{"compound": "V3Ga2C", "space_group": "P4132", "method": "r2SCAN meta-GGA", "cell volume per atom [Å³ per atom]": 12.0}
{"compound": "SiTeTh", "space_group": "I4/mmm", "method": "r²SCAN+rVV10", "modulus of rigidity [GPa]": 47, "elastic modulus [GPa]": 119}